Compound & Symmetry & Case & Method & Lowest optical-branch frequency at the BZ center (negative for an imaginary mode) [cm⁻¹] \\
\hline
monoclinic AlBiO3 & C2/m & -1% (001) biaxial strain & SevenNet-0 (machine-learned potential) & 67.52 \\